With rev-vdW-DF2, we obtain for the reaction Rh(C2H4)2(acac)(g) + 23/4 O2(g) → Rh(s) + 2 C2H4(g) + 5 CO2(g) + 7/2 H2O(g) (acac: acetylacetonate) (remark: this method missed its lab check, putting depositions too far uphill) an electronic energy change of the reaction, ΔE of -23.35 eV, a reaction free energy at 200 °C with each gas at 1 bar of -25.87 eV, a reaction free energy at 300 °C with each gas at 1 bar of -26.39 eV and a reaction free energy at 400 °C with each gas at 1 bar of -26.90 eV.
Calculations on the reaction 1/2 [RuCl2(CO)3]2(g) + SiH4(g) → Ru(s) + SiCl2(g) + 3 CO(g) + 2 H2(g) with r2SCAN+rVV10//rev-vdW-DF2 (remark: this method missed its lab check, putting depositions too far uphill) yield an electronic energy change of the reaction, ΔE of 3.57 eV, a reaction free energy at 200 °C with each gas at 1 bar of 0.20 eV, a reaction free energy at 300 °C with each gas at 1 bar of -0.43 eV and a reaction free energy at 400 °C with each gas at 1 bar of -1.06 eV.
Calculations on the reaction Ta(N(CH3)2)5(g) + 3 AlH3(N(CH3)3)(g) → Al3Ta(s) + 3 N(CH3)3(g) + 5 CH3NCH2(g) + 7 H2(g) with rev-vdW-DF2 (remark: this method missed its lab check, putting depositions too far uphill) yield an electronic energy change of the reaction, ΔE of 5.82 eV, a reaction free energy at 200 °C with each gas at 1 bar of -2.46 eV, a reaction free energy at 300 °C with each gas at 1 bar of -3.96 eV and a reaction free energy at 400 °C with each gas at 1 bar of -5.47 eV.
With r2SCAN+rVV10//rev-vdW-DF2, we obtain for the reaction TaF5(g) + 5/2 [AlH(CH3)2]2(g) → Ta(s) + 1/2 Al(CH3)3(g) + 4 Al(CH3)2F(g) + 1/2 Al(CH3)F2(g) + 5/2 H2(g) (remark: this method missed its lab check, putting depositions too far uphill) an electronic energy change of the reaction, ΔE of 0.30 eV, a reaction free energy at 200 °C with each gas at 1 bar of -2.80 eV, a reaction free energy at 300 °C with each gas at 1 bar of -3.41 eV and a reaction free energy at 400 °C with each gas at 1 bar of -4.01 eV.
With optB88-vdW//rev-vdW-DF2, we obtain for the reaction MoO2Cl2(g) + 2/9 (CH3)3CNH2(g) → Mo(s) + 8/9 CO2(g) + 1/9 N2(g) + 2 HCl(g) + 2/9 H2O(g) (remark: this method missed its lab check, putting depositions too far uphill) an electronic energy change of the reaction, ΔE of 2.10 eV, a reaction free energy at 200 °C with each gas at 1 bar of 0.70 eV, a reaction free energy at 300 °C with each gas at 1 bar of 0.45 eV and a reaction free energy at 400 °C with each gas at 1 bar of 0.20 eV.
With optB88-vdW//rev-vdW-DF2, we obtain for the reaction TaCl5(g) + 13/2 Si2Cl6(g) → TaSi2(s) + 11 SiCl4(g) (remark: this method missed its lab check, putting depositions too far uphill) an electronic energy change of the reaction, ΔE of -0.97 eV, a reaction free energy at 200 °C with each gas at 1 bar of -2.76 eV, a reaction free energy at 300 °C with each gas at 1 bar of -3.08 eV and a reaction free energy at 400 °C with each gas at 1 bar of -3.38 eV.
Calculations on the reaction Ni(dmap)2(g) + 2 SiH4(g) → NiSi2(s) + 2 CH3N(CH3)CH2C(CH3)O(g) + 5 H2(g) (dmap: 1-dimethylamino-2-propoxide) with rev-vdW-DF2 (remark: this method missed its lab check, putting depositions too far uphill) yield an electronic energy change of the reaction, ΔE of -0.41 eV, a reaction free energy at 200 °C with each gas at 1 bar of -3.69 eV, a reaction free energy at 300 °C with each gas at 1 bar of -4.27 eV and a reaction free energy at 400 °C with each gas at 1 bar of -4.87 eV.
With optB88-vdW//rev-vdW-DF2, we obtain for the reaction Ti(C6H6)2(g) + 3 SiH3Cl(g) → TiSi2(s) + 2 C6H6(g) + SiHCl3(g) + 4 H2(g) (remark: this method missed its lab check, putting depositions too far uphill) an electronic energy change of the reaction, ΔE of -1.79 eV, a reaction free energy at 200 °C with each gas at 1 bar of -3.35 eV, a reaction free energy at 300 °C with each gas at 1 bar of -3.65 eV and a reaction free energy at 400 °C with each gas at 1 bar of -3.96 eV.